Simulation summary

When Ti3ZnAl2 [P4/mmm] is calculated with DFT (PBEsol) (remark: without LO-TO splitting), the maximum zone-center phonon frequency (no LO-TO splitting) is 312 cm^-1.